Computed values

Q: What does r2SCAN meta-GGA give for InGaZnO4 (R3m) with Tl on 6.25% of the Zn sites (7.7×10²⁰ cm⁻³) (crystal with Ga and Zn in separate layers, periodic array of neutral dopants, at the undoped r2SCAN lattice, site symmetry 3m) (remark: not checked against measurements)?
A: The mean nearest-neighbor distance of Tl is 2.168 Å, the shortest nearest-neighbor distance of Tl is 2.131 Å, the longest nearest-neighbor distance of Tl is 2.181 Å, the displacement of Tl from the lattice site is 0.03 Å and the mean nearest-neighbor distance of the replaced atom in the undoped host is 1.987 Å.